Simulation summary

Interstitial H (charge 0; as H on metal; nearest metals Zn at 1.7 Å, In at 2.4 Å, Zn at 2.7 Å, Zn at 3.0 Å and Zn at 3.8 Å) in InGaZnO4 (amorphous, low density, 5.53 g/cm³) was studied in LAK on r²SCAN geometries (remark: not checked against measurements; a learned potential made the glass; the structure isn't a minimum in HSE06; this form is never the stable one in HSE06), where its rms EPR linewidth ΔB_rms (whole pattern, In, Ga and H hyperfine structure) equals 19.9 mT, its standard deviation σ of the entire In, Ga and H hyperfine pattern in ESR after removing the nucleus with the largest contribution equals 13.5 mT and its fractional spin participation ratio in a supercell of approximately 170 atoms equals 0.039.